Simulation summary

## InGaZnO4 in the amorphous phase, Ga atom (bonded to 4 O; 2.39 Å from the defect) at interstitial H (charge -1; as a hydroxyl; nearest metals Ga at 2.4 Å, Zn at 2.6 Å, In at 2.8 Å, Ga at 3.1 Å and Zn at 3.3 Å)
r2SCAN meta-GGA results
remark: not checked against measurements; a learned potential made the glass; metals trap two of the electrons, and in HSE06 such forms are almost never as stable as charge +1; includes a lasting rearrangement of the glass; without the cell's charged background, about 0.2 eV higher per unit of positive charge; with the core hole its sign may differ
initial-state Ga 1s binding-energy shift (relative to its element's mean in the defect-free film): 0.04 eV
initial-state Ga 1s binding-energy shift (relative to the same atom without the defect): -0.20 eV